Formula, Space group, Method, Result
Mg5Cu4Zn, P4/mmm, MACE-MPA-0 (machine-learned potential), Voigt–Reuss–Hill shear modulus 30.07 GPa; isotropic Young's modulus in the Voigt–Reuss–Hill (VRH) scheme 77.33 GPa; elastic stiffness coefficient c11 81.82 GPa; elastic stiffness coefficient c12 52.12 GPa; elastic stiffness coefficient c13 51.42 GPa; elastic stiffness coefficient c33 70.14 GPa
Al2Sr3Ge2, Immm, HISS, calculated VBM–CBM gap 0.0 eV